Computed values

Ge(111):H (one H per top Ge atom) after 4.8 nm⁻² of the H is displaced by Cl, periodic surface cell, 1.25 nm² in area | r2SCAN+rVV10 (remark: from a provisional projection) | mean ICOHP of the intact back bonds to Ge before the modification (surface Ge bonded to 1 Cl of the added atoms) -5.29 eV | mean ICOHP of the intact back bonds to Ge after the modification (surface Ge bonded to 1 Cl of the added atoms) -5.29 eV